Simulation summary

hole in MgO under strains of −1% and +1% / VASP (tuned hybrid, single points) / E_a (hopping) 0.180 eV / optical trap depth 1.79 eV